DFT results

formula, space group, case, theory, remark, highest zone-center phonon frequency [cm⁻¹]
CdInGaSe2Te2, C2, at 4 gigapascals, r2SCAN+D4, without LO-TO splitting, 253
Ba2V3O9, P2_1, under uniaxial strain of +1.5% in the [001] direction, PET-OMat-S (machine-learned potential), without LO-TO splitting, 886
SrCr2C2, I4/mmm, (001) plane strained biaxially by -1%, PET-OMat-S (machine-learned potential), without LO-TO splitting, 592
MgSnAsSb, R3m, -, PBEsol, without LO-TO splitting, 306
Ti6Sn2O, Fm-3m, -, PET-OMat-S (machine-learned potential), without LO-TO splitting, 420
InSbSSe2, P3m1, +4.5% shear deformation between [11-20] and [1-100], LDA, without LO-TO splitting, 228
Ti2Cd, I4/mmm, -, r²SCAN, without LO-TO splitting, 277
Te4As3PI4, P3m1, -, rVV10, without LO-TO splitting, 239
Ti2Ni3, C2/m, -, PBEsol, without LO-TO splitting, 299
ZrTi2NbGe2, P4mm, -, PET-OMat-S (machine-learned potential), without LO-TO splitting, 328
CaPdAlSi2, I-4m2, "+3.6% (100) biaxial strain, out-of-plane dimension fixed", HSE06, without LO-TO splitting, 371
NaSc2BiO6, R3, at 4 gigapascals, SevenNet-0 (machine-learned potential), without LO-TO splitting, 628
Sr2AuAs, Fm-3m, in the Ba2AuAs lattice, PBEsol, without LO-TO splitting, 107
boron trichloride (BCl3), P6_3/m, at 3 gigapascals, r2SCAN+D3(BJ), without LO-TO splitting, 938
Hf2Nb5, R-3m, -, HSE06, without LO-TO splitting, 198
ZnHfN2, I-42d, -, r2SCAN+D3(BJ), without LO-TO splitting, 758